Computed values

Ti6N (R-3) was studied in r2SCAN, where its bulk modulus K equals 140 GPa.